{"compound": "InGaZnO4 in the amorphous phase", "system": "O atom (bonded to 4 In; 3.88 Å from the defect) at interstitial H (charge -1; as a hydroxyl; nearest metals Ga at 2.5 Å, In at 2.6 Å, Zn at 2.8 Å, Zn at 2.9 Å and In at 3.1 Å)", "method": "r2SCAN meta-GGA", "remark": "not checked against measurements; a learned potential made the glass; it may ionize in a larger cell; metals trap two of the electrons, and in HSE06 such forms are almost never as stable as charge +1; without the cell's charged background, about 0.2 eV higher per unit of positive charge; with the core hole its sign may differ", "initial-state O 1s binding-energy shift (relative to its element's mean in the defect-free film) [eV]": 0.23, "initial-state O 1s binding-energy shift (relative to the same atom without the defect) [eV]": -0.18}